Task: estimate the r2SCAN with semicore states result for an In atom (bonded to 5 O at 2.06 to 2.26 Å) in amorphous InGaZnO4 of low density (5.24 g/cm³) (defect-free, quenched sample 1) (remark: such values missed their lab check, which had only other elements; a learned potential made the glass).
Answer: quadrupole coupling C_Q of ¹¹⁵In 276 MHz

Q: What does LAK on r2SCAN geometries give for an In atom (bonded to 5 O; 3.22 Å from the defect) at interstitial H (charge -1; as H on metal; nearest metals Zn at 1.6 Å, Zn at 2.0 Å, Ga at 2.5 Å, In at 3.2 Å and In at 3.2 Å) in a-In–Ga–Zn–O with cation ratio In:Ga:Zn = 4:2:3 (remark: such values missed their lab check, which had only other elements; a learned potential made the glass; usually not the lowest form at this charge)?
A: The quadrupole coupling C_Q of ¹¹⁵In is -133 MHz.